Calculated properties

HSE06@PBE gives a (110) film of LiZnP (about 14 Å thick, with In for the outermost Li) an ionization energy of 4.24 eV.
r2SCAN gives a neutral Sn vacancy (V_{Sn}) (site 6 of 6) in Sn6Ge3Si5 (space group P1, no. 1) (28-atom cell) a density of states N(E) averaged over approximately EF ± 0.4 eV of 0.233 states/eV per atom.
HSE06 predicts that a (001) slab of magnesium monoxide (about 10 Å thick, with Ge for the outermost Mg) has a theoretical E_gap of 2.71 eV.
PBE predicts that Pb4SnS4Se (space group R3m, no. 160) has a lattice parameter a of 4.255 Å and a c of 52.13 Å.
PBEsol predicts that the (1 1 1) Sr2CoH6 surface (space group Fm-3m, no. 225) (12.9 Å film) has a density of states N(E) averaged over approximately EF ± 0.2 eV of 0.195 states/eV per atom.
WC predicts that Al2GeSiO7 (space group Cm) has a theoretical E_gap of 3.77 eV.
PBEsol predicts that the (110) surface of Ru2FePb (space group Fm-3m) (6.6 Å film) has a surface energy γ of 1.64 J/m².
MACE-MPA-0 (machine-learned potential) predicts that Sn3Ge3Se2STe3 (space group Cm, no. 8) has a bulk modulus B of 29 GPa.
PBE+D3 predicts that MgCdZn2O4 (space group P1) has a theoretical E_gap of 0.82 eV.
LDA predicts that a neutral Mo-on-Hf antisite in Hf2NbMoN4 (space group P-6m2) (32-atom cell) has a density of states N(E) averaged over approximately EF ± 0.4 eV of 0.397 states/eV per atom.
LDA predicts that the (11-20) In2GaSb3 surface (space group P3m1, no. 156) (6.8 Å film) has an EA of 4.57 eV.
r2SCAN predicts that the (11-20) MoRu surface (space group P-6m2, no. 187) (4.1 Å film) has a surface energy γ of 2.75 J/m².
PBE gives the (1 0 0) Au4N3F3 surface (space group C2, no. 5) (17.9 Å film) an ionization energy of 5.96 eV.
r2SCAN predicts that a neutral Si vacancy (V_{Si}) in wurtzite carborundum (48-atom cell) (remark: doubtful: the cell isn't fully relaxed) has a total spin moment per cell of 2 Bohr magnetons and a largest local spin magnetic moment μ_spin of 0.401 Bohr magnetons.
r2SCAN predicts that a neutral Cr-on-Pb antisite (5-fold site) in CrPb2O5 (space group C2/m) (32-atom cell) has an average displacement of first-nearest-neighbor atoms away from the defect site of -0.068 Å and a maximum host-atom displacement Δr_max of 0.647 Å.
PBE predicts that the (001) surface of FeNi2 (space group I4/mmm) (5.3 Å film) has an average nearest-neighbor distance ⟨dNN⟩ of 2.466 Å, a separation of the film's two opposite outermost atomic planes of 3.417 Å and a shortest nearest-neighbor distance of 2.466 Å.
PBE predicts that rock salt yttrium monobismuthide (space group Fm-3m, no. 225) has a volume of 31.7 Å^3/atom.
PBEsol predicts that the (1 0 0) Si5C surface (space group I-4m2, no. 119) (5.4 Å film, hydrogen-capped) has a theoretical E_gap of 0.19 eV.
HSE06@PBE predicts that a (110) slab of magnesium silicon nitride (about 10 Å thick (on the ordered crystal's own axes), with Hg for the outermost Mg) has an ionization energy of 6.46 eV.
r2SCAN predicts that Na6AuCuO4 (space group Cmmm, no. 65) has a theoretical E_gap of 1.82 eV.
PBE gives neutral Si on the Se site (Si_{Se}) in a sheet of HgSiCSe (under +1.5% of biaxial strain in its plane, 36-atom cell) a density of states N(E) averaged over approximately EF ± 0.4 eV of 0.287 states/eV per atom.
PBEsol+D3 predicts that a neutral Zn vacancy (V_{Zn}) in zinc germanium dinitride (space group R-3m, no. 166) (28-atom cell) (remark: doubtful: the moment doesn't fit the electron count, so bands are partly filled on this k-mesh) has a total spin moment per cell of 0.500 Bohr magnetons and a largest local spin magnetic moment μ_spin of 0.015 Bohr magnetons.
LAK predicts that Te3Se5 (space group Pm-3m, no. 221) has a bulk modulus B of 59 GPa.
PBE+D3(BJ) gives the (11-20) Ge3C surface (space group P-6m2, no. 187) (5.5 Å film) a theoretical E_gap of 0.00 eV.
PET-OMat-S (machine-learned potential) predicts that RhCoCuNi (space group Pmm2, no. 25) has an enthalpy of mixing ΔH_mix from the Pmm2 end members RhCo2Ni and RhCu2Ni of 69.44 meV/atom.
MACE-MPA-0 (machine-learned potential) gives a neutral O interstitial (O_{i}) in InSi2TaO8 (space group I-4m2, no. 119) (36-atom cell, from the pure elements) a formation enthalpy of 2.43 eV.
PBE gives Sn substituting for Sb (site 1 of 2) in Ga3As2Sb (space group P3m1) (1 in 6) a lattice parameter a of 4.172 Å, a c of 20.67 Å, a mean dopant-site bond length (CN = 4) of 2.607 Å and a ΔV_atom/V_atom of -0.053 %.
PBE predicts that neutral Si on the Ge site (Si_{Ge}) (site 3 of 3) in Ge3Si5 (space group R3m, no. 160) (32-atom cell) has a theoretical largest eigenvalue gap in the neighborhood of the Fermi level of 0.575 eV and a theoretical E_gap (HOMO-LUMO) of 0.575 eV.
PW91 predicts that Bi incorporated on the Pb sublattice (Bi_{Pb}) in ScPb2TaO6 (space group Pmm2, no. 25) (1 in 8) (remark: doubtful: it includes the strain energy of another functional's geometry) has a ΔE_sub of 1.65 eV.
PBE gives the (1 1 0) WGeSi surface (space group I4mm, no. 107) (11.5 Å film) (remark: doubtful: it includes the strain energy of another functional's geometry) a surface energy γ of 1.96 J/m².
PBE+D3(BJ) predicts that a neutral Se vacancy (site 2 of 3) in Hf4S2Se3Te3 (space group P3m1) (36-atom cell, from the pure elements) has a formation enthalpy of 3.74 eV.
PBEsol predicts that KLaFeTaO6 (space group P4mm, no. 99) (remark: not the ground state) has a lattice parameter a of 3.920 Å and a c of 7.923 Å.